r²SCAN+rVV10 run on In(101) on Zr-terminated Zr2SnC(0001) finished: work of separation = 3.03 J/m², work of adhesion (at most twice the metal's surface energy) = 1.03 J/m², contact angle = 0 degrees, spacing = 2.43 Å
r²SCAN+rVV10 run on Ag(111) on CoSi(001) finished: work of separation = 2.21 J/m², work of adhesion (at most twice the metal's surface energy) = 2.21 J/m², contact angle = 38 degrees, spacing = 2.12 Å